Calculated properties

formula & space group & case & theory & remark & result \\
\hline
C & Fd-3m & Ru on C's site, neutral, 1e20 defects/cm³ & r2SCAN + T-matrix and Boltzmann transport & this method missed its lab check & lattice thermal conductivity at 300 K (free paths limited by boundaries to 20 nm) 63.4 W/(m K); lattice thermal conductivity at 300 K (free paths limited by boundaries to 100 nm) 175 W/(m K); lattice thermal conductivity at 300 K (free paths limited by boundaries to 1000 nm) 334 W/(m K) \\
sapphire (Al$_{2}$O$_{3}$) & - & Co$_{\mathrm{Al}}$, q = -1, 3 unpaired e⁻, directional avg., excl. free-carrier scattering & r2SCAN + T-matrix and Boltzmann transport & this method missed its lab check on dopants that give free carriers; the defect's scattering is probably a little low; leaves out scattering by the defect's spin or reorientation & lattice thermal conductivity at 300 K (1e17 defects/cm³) 39.5 W/(m K); lattice thermal conductivity at 300 K (1e18 defects/cm³) 39.4 W/(m K); lattice thermal conductivity at 300 K (1e19 defects/cm³) 38.5 W/(m K); lattice thermal conductivity at 300 K (1e20 defects/cm³) 32.7 W/(m K); lattice thermal conductivity at 300 K (1e21 defects/cm³) 19.8 W/(m K) \\
zinc-blende InAs & - & Sn$_{\mathrm{As}}$, defects of charge -1 at 1 × 10²⁰ cm⁻³, no scattering by free electrons or holes & r2SCAN + T-matrix and Boltzmann transport & this method missed its lab check on dopants that give free carriers; the host's gap nearly or wholly closes in this functional & lattice thermal conductivity at 300 K (with only the defect's mass change) 22.0 W/(m K) \\
bixbyite In2O3 & Ia-3 & interstitial Cu, charge +1, no free-carrier scattering & r2SCAN + T-matrix and Boltzmann transport & this method missed its lab check on dopants that give free carriers; the defect's scattering is probably a little low; rough, as it's largely extrapolated to long waves; rough, as an atom is too loosely held to be harmonic & lattice thermal conductivity at 300 K (1e21 defects/cm³) 3.23 W/(m K) \\